formula, symmetry, case, experimental value, functional, remark, result
hexagonal WPCl, P-6m2, -, -, LDA (VWN), -, density of electronic states g(E) within roughly 0.2 eV on either side of the Fermi level 0.679 states/eV per atom
orthorhombic MoTiGe2Si2, F222, -, -, PBE, -, density of electronic states g(E) within roughly 0.2 eV on either side of the Fermi level 0.473 states/eV per atom
ZnZrH6, R-3m, -, -, vdW-DF2, doubtful, density of electronic states g(E) within roughly 0.2 eV on either side of the Fermi level 0.043 states/eV per atom
orthorhombic HfZrSi2, Pmmn, -, -, PBE, -, density of electronic states g(E) within roughly 0.2 eV on either side of the Fermi level 0.419 states/eV per atom
C2GeSi, C2/m, at 3 GPa, -, PBE+D3, -, density of electronic states g(E) within roughly 0.2 eV on either side of the Fermi level 0.151 states/eV per atom
cubic MnV2Si, Fm-3m, -, -, PBE, doubtful, density of electronic states g(E) within roughly 0.2 eV on either side of the Fermi level 1.300 states/eV per atom; average vF 2.373 10⁵ m/s; spin polarization P close to the Fermi level -32.01 %; highest spin magnetic moment among all atomic sites 1.663 μB
awaruite (FeNi3), -, -, "ordered moment = 2.99 μB (Cu3Au type, for Fe, ordered state)", PBE, -, density of electronic states g(E) within roughly 0.2 eV on either side of the Fermi level 0.742 states/eV per atom; spin polarization P close to the Fermi level -58.83 %; highest spin magnetic moment among all atomic sites 2.958 μB
trigonal Bi2NiRu, P-3m1, -, -, vdW-DF2, -, density of electronic states g(E) within roughly 0.2 eV on either side of the Fermi level 0.904 states/eV per atom
orthorhombic CuPd3, Cmmm, -, -, PW91, -, density of electronic states g(E) within roughly 0.2 eV on either side of the Fermi level 1.081 states/eV per atom; average vF 3.394 10⁵ m/s
hexagonal Co3Ta3Ge2Si, P-6, -, -, PBEsol, -, density of electronic states g(E) within roughly 0.2 eV on either side of the Fermi level 0.799 states/eV per atom
trigonal Pt2SSe3, P3m1, "ε_[11-20] = -1.2%, uniaxial", -, PBE, doubtful, density of electronic states g(E) within roughly 0.2 eV on either side of the Fermi level 0.206 states/eV per atom
Au3Ag2Cu2Al2, P3m1, at 6 GPa, -, PBEsol, -, density of electronic states g(E) within roughly 0.2 eV on either side of the Fermi level 0.274 states/eV per atom
orthorhombic TiTaSi2, Cmmm, lattice fixed to that of ZrTiSi2, -, LDA (VWN), -, density of electronic states g(E) within roughly 0.2 eV on either side of the Fermi level 0.590 states/eV per atom
trigonal Mo2RuSi6, P-3m1, 1.5 GPa, -, WC, -, density of electronic states g(E) within roughly 0.2 eV on either side of the Fermi level 0.543 states/eV per atom
WMo3, P2/m, -1.5% biaxial strain in the (001) plane, -, PBE, -, density of electronic states g(E) within roughly 0.2 eV on either side of the Fermi level 0.585 states/eV per atom
cubic In2Au, Fm-3m, (001) in-plane biaxial strain of +1%, -, rSCAN, -, density of electronic states g(E) within roughly 0.2 eV on either side of the Fermi level 0.332 states/eV per atom; average vF 11.96 10⁵ m/s